First-principles data

perovskite BaTiO3 with 7 Ca for Ba in 8 formula units, one quasi-random cell, stress-free by HSE06 on r²SCAN+rVV10 geometries (remark: not checked against measurements) -> total energy minus the combined energy of 0.125 BaTiO3 and 0.875 CaTiO3, each in the perovskite structure 71 meV per formula unit